First-principles data

A-site-ordered perovskite GdCu3Mn4O12 / DFT-r2SCAN / Curie point: 304 K / magnetic transition temperature from mean-field theory (MFT): 345 K / Weiss constant θ: 93 K / magnon band width: 91 meV
Ag8Te3Se [P1], CB electrons / r2SCAN+SOC (remark: The undoped crystal's own electrons and holes change the coefficient by 10 μV/K or more up to 10¹⁹ per cm³ at 600 K and up to 10¹⁹ at 900 K, and the second set's often at heavier doping and lower temperature too. Those values hang on the gap, and on giving electrons and holes the same relaxation time. r2SCAN usually makes a gap too narrow. HSE06 gives these bands a gap of 0.56 eV) / highest power factor normalised by the relaxation time at 900 K: 12 ×10¹⁰ W/(m K² s)
Fe3Cu [Cmmm] / r2SCAN+SOC / magneto-crystalline anisotropy energy density K_MCA: 1.54 MJ/m³ / MCA energy: 0.15 meV per magnetic atom / anisotropy field B_a: 1.9 T / magnetic hardness parameter: 0.69 / theoretical maximum energy product: 801 kJ/m³
C4H5LiO2 [C2/c], free holes / HSE06+SOC / highest power factor normalised by the relaxation time at 600 K: 14 ×10¹⁰ W/(m K² s) / highest power factor normalised by the relaxation time at 900 K: 18 ×10¹⁰ W/(m K² s)
GeSb2Se4 [R-3m], CB electrons / HSE06+SOC / highest power factor normalised by the relaxation time at 900 K: 72 ×10¹⁰ W/(m K² s)
half-Heusler ScNiBi, N_Bi, under the most favorable growth conditions for the defect / r2SCAN with HSE06 band edges (remark: further charges may be stable) / formation energy at the VBM for charge state -1: 5.45 eV / formation energy at the VBM for charge state -2: 5.51 eV / formation energy at the VBM for charge state -4: 6.06 eV
Sr3Au4In [Immm], 197Au Mössbauer spectrum / DFT-r2SCAN / ΔE_Q(Au): -3.29 mm/s / principal component of the electric field gradient at the gold site: -30.7 ×10²¹ V/m² / (V_xx − V_yy)/V_zz at the Au site: 0.26
CaAu2F8 [Pnnm] / DFT-r2SCAN / abs(C_Q) for Au: 258 MHz / maximum gold nuclear quadrupole resonance (NQR) frequency: 131 MHz
Nb5Ru6Au [Immm], Au-197 Moessbauer spectrometry / DFT-r2SCAN / ΔE_Q(Au): -0.74 mm/s / principal component of the electric field gradient at the gold site: -6.20 ×10²¹ V/m² / (V_xx − V_yy)/V_zz at the Au site: 0.89
LiPdAu2O4 [C2/m] / DFT-r2SCAN / abs(C_Q) for Au: 335 MHz / maximum gold nuclear quadrupole resonance (NQR) frequency: 169 MHz
Cu2HgSiTe3S [Cm], V_Te, 2a site at (0.64, 0, 0.19) / DFT-HSE06 / ε(-/0) − E_v: 0.54 eV / E_c − ε(-/0): 0.24 eV
Ba3BN3 [P4/mmm] / HSE06+SOC / intrinsic Seebeck coefficient along the a axis at 600 K: -296 μV/K / intrinsic S_cc(600 K): -1046 μV/K
CeAu3Al7 [R-3c] / DFT-r2SCAN / principal component of the electric field gradient at the gold site: -7.10 ×10²¹ V/m² / (V_xx − V_yy)/V_zz at the Au site: 0.68 / abs(C_Q) for Au: 93.9 MHz / maximum gold nuclear quadrupole resonance (NQR) frequency: 50.4 MHz
LiVCl3 [C2/m] / r2SCAN+SOC / MCA energy: 0.018 meV per magnetic atom
Gd contact to Ga2AsP(001) / r2SCAN with HSE06 band edges (remark: this method failed a lab check: a barrier's change between two contacts on one III–V crystal; this method failed a lab check: a barrier's change between two nitrides or other such compounds on Si or Ge; 4f levels left out) / n-type barrier height: 0.71 eV
CaIr2Zn2B [P4/mmm] / DFT-r2SCAN / principal component of the electric field gradient at the iridium site: -24.3 ×10²¹ V/m² / (V_xx − V_yy)/V_zz at the Ir site: 0.66
Sr3LaAu4 [Im-3m], 197Au Mössbauer spectrum / DFT-r2SCAN / ΔE_Q(Au): -0.30 mm/s / principal component of the electric field gradient at the gold site: -2.82 ×10²¹ V/m² / (V_xx − V_yy)/V_zz at the Au site: 0.00
Pnnm Bi2O2S(110) on R-3m GeSb2Te4(0001) / r2SCAN+rVV10 with HSE06 band edges (remark: this method missed its lab check) / conduction band offset E_c(Bi2O2S) − E_c(GeSb2Te4): 0.53 eV
αII-VO(PO4), W_V, under the most favorable growth conditions for the defect / r2SCAN+rVV10 with HSE06 band edges (remark: further charges may be stable) / formation energy at the VBM for charge state 0: 0.13 eV
HgNi2TeO6 [R3] / DFT-r2SCAN / Curie point: 125 K / magnetic transition temperature from mean-field theory (MFT): 202 K / Weiss constant θ: -219 K / magnon band width: 55 meV
La2CoIr [Amm2] / DFT-r2SCAN / abs(C_Q) for Ir: 402 MHz / maximum iridium nuclear quadrupole resonance (NQR) frequency: 226 MHz
Li2UO4 [Pnma] / r2SCAN+SOC / a-axis electrical conductivity per relaxation time σ/τ of the undoped material at 900 K: 7.1e-06 ×10¹⁸ per Ω m s / intrinsic σ/τ along b at 900 K: 0.00015 ×10¹⁸ per Ω m s / undoped conductivity σ along lattice vector c divided by scattering time τ at 900 K: 9.1e-05 ×10¹⁸ per Ω m s
IrBi3 [Im-3] / r2SCAN+rVV10 / principal component of the electric field gradient at the iridium site: -0.46 ×10²¹ V/m² / (V_xx − V_yy)/V_zz at the Ir site: 0.00 / abs(C_Q) for Ir: 9.14 MHz / maximum iridium nuclear quadrupole resonance (NQR) frequency: 4.57 MHz
Mg2InTaN4 [I-42m] / DFT-r2SCAN / electron polaron mass: 0.92 m₀